DFT results

The (001) surface of CoPtNi (P2/m) (6.4 Å film) was studied in DFT-PBE, where its mean distance to the closest neighbouring atom equals 2.530 Å, its slab thickness d between the centres of the outermost atoms equals 4.171 Å and its shortest nearest-neighbor distance equals 2.509 Å.
The (110) surface of B2 RuTi (Pm-3m) (13.1 Å film) was studied in DFT-PBE, where its mean distance to the closest neighbouring atom equals 2.617 Å, its slab thickness d between the centres of the outermost atoms equals 10.92 Å and its shortest nearest-neighbor distance equals 2.525 Å.
Within DFT-PBE, the VTiSi<sub>4</sub>(001) surface (#13) (slab thickness = 4.1 Å) is found to have a mean distance to the closest neighbouring atom of 2.420 Å, a slab thickness d between the centres of the outermost atoms of 3.113 Å and a shortest nearest-neighbor distance of 2.357 Å.
Within DFT-PBEsol, the NiFe<sub>2</sub>(0001) surface (#164) (slab thickness = 9.7 Å) is found to have a mean distance to the closest neighbouring atom of 2.357 Å, a slab thickness d between the centres of the outermost atoms of 8.657 Å and a shortest nearest-neighbor distance of 2.294 Å.
the ordered AlP<sub>0.5</sub>As<sub>0.5</sub>(11-20) surface (#156) (slab thickness = 3.9 Å) was studied in DFT (LDA), where its mean distance to the closest neighbouring atom equals 2.315 Å, its slab thickness d between the centres of the outermost atoms equals 2.515 Å and its shortest nearest-neighbor distance equals 2.286 Å.
The (001) surface of RuNi3 (Pmmn) (8.6 Å film) was studied in DFT-PBEsol, where its mean distance to the closest neighbouring atom equals 2.436 Å, its slab thickness d between the centres of the outermost atoms equals 6.950 Å and its shortest nearest-neighbor distance equals 2.400 Å.
the Ga<sub>2</sub>NAs(11-20) surface (#156) (slab thickness = 5.4 Å) was studied in DFT-PBEsol, where its mean distance to the closest neighbouring atom equals 2.036 Å, its slab thickness d between the centres of the outermost atoms equals 4.521 Å and its shortest nearest-neighbor distance equals 1.867 Å.
The (100) surface of TaW (Cmmm) (9.7 Å film) was studied in DFT-PBE, where its mean distance to the closest neighbouring atom equals 2.717 Å, its slab thickness d between the centres of the outermost atoms equals 7.983 Å and its shortest nearest-neighbor distance equals 2.654 Å.
Within DFT-PBEsol, the ordered Ga<sub>0.2</sub>Al<sub>0.8</sub>As<sub>0.6</sub>Sb<sub>0.4</sub>(11-20) surface (#160) (slab thickness = 6.2 Å) is found to have a mean distance to the closest neighbouring atom of 2.513 Å, a slab thickness d between the centres of the outermost atoms of 4.984 Å and a shortest nearest-neighbor distance of 2.431 Å.
Within rev-vdW-DF2, a freestanding sheet of ordered NiS<sub>0.5</sub>Se<sub>0.5</sub> (#99) (N = 3 layers) is found to have a mean distance to the closest neighbouring atom of 2.238 Å, a vertical distance between the top and bottom atoms of 12.26 Å and a mean interlayer d-spacing of 4.860 Å.
The (11-20) surface of CuPt-ordered Ga2PAs (R3m) (8.0 Å film) was studied in DFT-PBE, where its mean distance to the closest neighbouring atom equals 2.379 Å, its slab thickness d between the centres of the outermost atoms equals 6.658 Å and its shortest nearest-neighbor distance equals 2.325 Å.
The (11-20) surface of ZrTi2 (P-6m2) (7.0 Å film) was studied in DFT-r2SCAN, where its mean distance to the closest neighbouring atom equals 2.761 Å, its slab thickness d between the centres of the outermost atoms equals 4.827 Å and its shortest nearest-neighbor distance equals 2.606 Å.